Computed values

Within MACE-MPA-0 (machine-learned potential), CdHgSTe (R3m) is found to have a lowest zone-centre optic mode frequency (negative when imaginary) of 22.96 1/cm.
Within MACE-MPA-0 (machine-learned potential), CoNiGeSi (P2_1/m) is found to have a lowest zone-centre optic mode frequency (negative when imaginary) of 123.5 1/cm.
In4Se3S (Cm) was studied in MACE-MPA-0+D3(BJ) (machine-learned potential), where its lowest zone-centre optic mode frequency (negative when imaginary) equals 18.92 1/cm.
Within MEAM (force field), Pd2Ni3 (Immm) is found to have a lowest zone-centre optic mode frequency (negative when imaginary) of 110.4 1/cm.
Within MACE-MPA-0 (machine-learned potential), Fe3Co2Ni (Cmmm) (remark: doubtful: it relaxed to a cell whose proportions differ from the given one's by over 8%) is found to have a lowest zone-centre optic mode frequency (negative when imaginary) of 90.97 1/cm.
Ni2InSb (Pmn2_1) was studied in PBEsol, where its lowest zone-centre optic mode frequency (negative when imaginary) equals 85.32 1/cm.
Within PET-OMat-S (machine-learned potential), CoCuAl (I4mm) is found to have a lowest zone-centre optic mode frequency (negative when imaginary) of 197.0 1/cm.
Within PBE, HfWTe8 (P422) is found to have a lowest zone-centre optic mode frequency (negative when imaginary) of 48.84 1/cm.
Within MACE-MPA-0 (machine-learned potential), NbW2Mo3 (Amm2) is found to have a lowest zone-centre optic mode frequency (negative when imaginary) of 119.0 1/cm.
Within EAM (force field), NiCu2Al (F-43m) is found to have a lowest zone-centre optic mode frequency (negative when imaginary) of 168.9 1/cm.
Zn5S4Se (R3m) was studied in PBE, where its lowest zone-centre optic mode frequency (negative when imaginary) equals 49.05 1/cm.
NiCdZnSn (P3m1) was studied in PBEsol, where its lowest zone-centre optic mode frequency (negative when imaginary) equals 98.59 1/cm.
WMoGe2Si2 (P4mm) was studied in PBE, where its lowest zone-centre optic mode frequency (negative when imaginary) equals 132.5 1/cm.
Within PET-OMAD-S (machine-learned potential), GeSi2C2Sn (I-4m2) is found to have a lowest zone-centre optic mode frequency (negative when imaginary) of 133.1 1/cm.
Within PBEsol, NiAsP (Pca21) is found to have a lowest zone-centre optic mode frequency (negative when imaginary) of 125.9 1/cm.
Within r2SCAN+D3(BJ), SrCaSbI (P4/mmm) is found to have a lowest zone-centre optic mode frequency (negative when imaginary) of 37.42 1/cm.
Within EAM (force field), MoFeAl (I4mm) is found to have a lowest zone-centre optic mode frequency (negative when imaginary) of 175.2 1/cm.
Ti2Pt2GeSi (R3m) was studied in MACE-MPA-0+D3(BJ) (machine-learned potential), where its lowest zone-centre optic mode frequency (negative when imaginary) equals 83.08 1/cm.
Cd2AsCl (P3m1) was studied in PET-MAD-S 1.6 (machine-learned potential), where its lowest zone-centre optic mode frequency (negative when imaginary) equals 34.49 1/cm.
MnSTe (Pca2_1) was studied in MACE-MPA-0 (machine-learned potential), where its lowest zone-centre optic mode frequency (negative when imaginary) equals 58.71 1/cm.
Within SevenNet-0 (machine-learned potential), Ga2AlP2As (P3m1) is found to have a lowest zone-centre optic mode frequency (negative when imaginary) of 66.51 1/cm.
Within PET-OMat-S (machine-learned potential), AuNiSb2 (P-3m1) is found to have a lowest zone-centre optic mode frequency (negative when imaginary) of 64.04 1/cm.
Within PBEsol, WTiIr2O8 (Immm) is found to have a lowest zone-centre optic mode frequency (negative when imaginary) of 36.57 1/cm.
Ni3Al4 (C2/m) was studied in SevenNet-l3i5 (machine-learned potential), where its lowest zone-centre optic mode frequency (negative when imaginary) equals 118.3 1/cm.